monoclinic HfO2 [P21/c], Pd on Hf's site, charge +1, spin 1/2, about C1 symmetry, nucleus: O with 3 Hf at 2.03 to 2.16 Å, 2.94 Å from the atom with the most spin / PBEsol on HSE06 geometries / isotropic ¹⁷O hyperfine constant A_iso -2.71 MHz / ¹⁷O dipolar hyperfine coupling T (A∥ = a_iso + 2T) -8.18 MHz / oxygen-17 quadrupole coupling constant (QCC) -1.14 MHz / Voronoi spin population of the atom 0.052 electrons
α-aluminum(III) oxide [#167], interstitial Rh atom, charge +2, spin 1/2, about Ci symmetry, nucleus: O with 4 Al at 1.90 to 2.10 Å and 1 Rh at 2.01 Å, 2.01 Å from the atom with the most spin, mean of 4 alike / HSE / isotropic ¹⁷O hyperfine constant A_iso -10.2 MHz / ¹⁷O dipolar hyperfine coupling T (A∥ = a_iso + 2T) -2.81 MHz / oxygen-17 quadrupole coupling constant (QCC) -3.33 MHz / asymmetry parameter η 0.77 / Voronoi spin population of the atom 0.010 electrons / PAW-sphere s spin population of the atom 0.001 electrons
monoclinic zirconium(IV) oxide, N dopant on an O site paired with a Ca dopant on a Zr site, charge +2, spin 1/2, on the O site with 3 Zr at a mean 2.09 Å, about C1 symmetry, nucleus: O with 1 N at 1.33 Å, 2 Zr at 2.22 to 2.49 Å and 1 Ca at 2.30 Å, 1.33 Å from the atom with the most spin / DD-PBE0 on HSE06 geometries / isotropic ¹⁷O hyperfine constant A_iso -17.1 MHz / ¹⁷O dipolar hyperfine coupling T (A∥ = a_iso + 2T) -32.8 MHz / oxygen-17 quadrupole coupling constant (QCC) -11.7 MHz / Voronoi spin population of the atom 0.178 electrons